Computed values

NbSi2 (P6_222), niobium atoms randomly occupying silicon lattice sites, concentration 5% on the silicon sublattice, 3.2 per 100 sites overall; DFT (PBEsol); typical nearest-neighbour Nb–Nb separation: 3.16 Å; typical separation of Nb from its nearest Si neighbour: 2.61 Å; typical nearest-neighbour Si–Si separation: 2.57 Å
Al3Nb (I4/mmm), randomly placed Al atoms on Nb sites, D022 structure, 3.1 per 100 lattice sites, or 12% of the Nb sites; DFT (PBEsol); typical nearest-neighbour Nb–Nb separation: 3.81 Å; typical separation of Nb from its nearest Al neighbour: 2.71 Å; typical nearest-neighbour Al–Al separation: 2.71 Å